Sr3Pd4Bi2Sb2 (P-3m1), neutral Pd vacancy (3-fold site), 44-atom cell, from the pure elements by rev-vdW-DF2 (remark: doubtful: it includes the strain energy of another functional's geometry) → energy of formation 0.76 eV
ordered In0.5Al0.5P0.375As0.625 (Cm), neutral As_Al (next to 2 As and 2 P), relative to the pure elements, supercell of 32 atoms by PBEsol → energy of formation 2.24 eV
TiPt12Sn3 (P4/mmm), neutral V_Pt (site 4 of 5), relative to the pure elements, supercell of 32 atoms by TM (remark: doubtful: it includes the strain energy of another functional's geometry) → energy of formation 1.84 eV
Pt9AgCu2 (P4/mmm), neutral Ag_Pt (site 4 of 4), relative to the pure elements, supercell of 48 atoms by r2SCAN+SOC (remark: doubtful: it includes the strain energy of another functional's geometry) → energy of formation 0.30 eV
MgAu8Ga2 (P-1), neutral V_Ga, relative to the pure elements, supercell of 33 atoms by PBEsol → energy of formation 0.76 eV
Ca2AuO2Br (R-3m), neutral Au_Br, relative to the pure elements, supercell of 24 atoms by HSE06 (remark: doubtful: it includes the strain energy of another functional's geometry) → energy of formation 3.42 eV
ordered Cd0.125Hg0.875S0.5Se0.5 (Pm), neutral S_Se (site 1 of 4), relative to the pure elements, supercell of 32 atoms by PBEsol → energy of formation 0.02 eV
CsKNiC4N4 (C2/c), neutral V_K, relative to the pure elements, supercell of 44 atoms by SevenNet-l3i5+D3(BJ) (machine-learned potential) → energy of formation 3.97 eV
YSiO (R-3m), neutral N interstitial, 24-atom cell, from the pure elements by r2SCAN → energy of formation 0.77 eV
As2Te5 (C2/m), neutral Te interstitial, 35-atom cell, Te-rich by MACE-MPA-0 (machine-learned potential) (remark: doubtful: it includes the strain energy of another functional's geometry) → energy of formation 0.79 eV
La2AgBi (P4/mmm), neutral Ag-on-Bi antisite, 32-atom cell, from the pure elements by r2SCAN → energy of formation 1.90 eV
ordered In0.6Al0.4As0.2Sb0.8 (C2), neutral In_Sb (next to 1 Al and 3 In), relative to the pure elements, supercell of 30 atoms by r2SCAN → energy of formation 1.90 eV
Cu2ZnO4 (R3m), neutral Cu vacancy (6-fold site), 28-atom cell, from the pure elements by LDA (remark: doubtful: it includes the strain energy of another functional's geometry) → energy of formation 4.44 eV
ordered AlP0.5As0.5 (R-3m), neutral As_P, relative to the pure elements, supercell of 32 atoms by rMS-RPBEl (remark: doubtful: it includes the strain energy of another functional's geometry) → energy of formation 0.29 eV
BaGa2B2O7 (Cmcm), neutral V_B, relative to the pure elements, supercell of 24 atoms by r2SCAN+D3(BJ) (remark: doubtful: it includes the strain energy of another functional's geometry) → energy of formation 11.13 eV
Ti3FePd12 (P-6m2), neutral Fe-on-Ti antisite (site 2 of 2), 48-atom cell, from the pure elements by r2SCAN+rVV10 → energy of formation 2.30 eV